Simulation summary

Crystal	Symmetry	Case	Functional	Result
4H-carborundum	P63mc, hexagonal	complex of a missing C atom and H in an interstitial position, 4H, q = -1, C1 defect symmetry	HSE06 at r²SCAN's lattice	mean distance from H to 2 Si neighbours (for the defect's H, 96-site cell) 1.631 Å
β-Si3N4	P63/m	vacancy of N next to interstitial H, charge +2, Cs symmetry	DFT (r2SCAN)	mean distance from H to 2 Si neighbours (for the defect's H) 1.761 Å; net spin moment 0 μB
diamond cubic elemental silicon	Fd-3m, cubic	H in an interstitial position, +1 charge state, D3d symmetry	HSE06 at r²SCAN's lattice	mean distance from H to 2 Si neighbours (for the defect's H, 64-site cell, one k-point) 1.578 Å